Computed values

The complex formed by a N substitutional on O and an In vacancy in bixbyite In2O3 (#206) (charge +1, spin 1/2, on the In site with 6 O at a mean 2.19 Å, about C1 symmetry, nucleus: In with 6 O at 2.14 to 2.25 Å, 3.0 Å from the atom with the most spin) was studied in DD-PBE0 on HSE06 geometries (remark: this charge is never the stable one), where its CQ(¹¹⁵In) equals 152 MHz and its spin density integrated over the atom's Voronoi cell equals 0.009 electrons.